Pd2TeSe6 (space group P-31m); optB88-vdW; E_form -0.16 eV per atom
HfCo4Zn2Ge (space group P4/mmm); vdW-DF2; E_form -0.15 eV per atom
BaLi4Bi2 (space group R-3m); HSE06 hybrid DFT; E_form -0.80 eV per atom
Sr2NiCuAs2 (space group P-6m2); MACE-MPA-0 (machine-learned potential); E_form -0.80 eV per atom
MnCo8Pt2Pd (space group Amm2); MACE-MPA-0 (machine-learned potential); E_form -0.03 eV per atom
Sb2SO6 (space group Ccce); DFT-LDA (remark: doubtful: it includes the strain energy of another functional's geometry); E_form -1.50 eV per atom
Pd3Ge (space group Fm-3m); SCAN+rVV10; E_form -0.34 eV per atom
ordered Ta0.5Nb0.5Au4Ag (space group P4/mmm); DFT-LDA (remark: doubtful: it includes the strain energy of another functional's geometry); E_form -0.09 eV per atom
Al2NP (space group R3m); r2SCAN meta-GGA; E_form -0.83 eV per atom
BaSr2Lu2O6 (space group I4/mmm); DFT-LDA (remark: doubtful: it includes the strain energy of another functional's geometry); E_form -3.34 eV per atom
ordered Mg0.4Cd0.4Zn0.2S (space group P1), ordered, space group P1, 60% unlike pairs; HSE06 hybrid DFT; E_form -1.10 eV per atom
K2HfClBr5 (space group I4mm); HSE06 hybrid DFT; E_form -1.86 eV per atom